Compound & System & Theory & Remark & Lowest principal value of the force dipole tensor at defect charge q = +1, Fermi level at the top of the valence band (positive when it dilates the crystal) [eV] & Middle eigenvalue of the elastic dipole tensor, charge state +1, E$_{F}$ at the valence band maximum (positive for lattice expansion) [eV] & Largest principal elastic dipole component, q = +1, Fermi level referenced to and set at the VBM (positive sign for lattice dilation) [eV] \\
\hline
α-quartz SiO$_{2}$ & H-O pair (H$_\text{i}$–O$_\text{i}$), minimum-energy configuration at every charge state & r2SCAN meta-GGA & not checked against measurements & 0.8 & 2.6 & 5.1 \\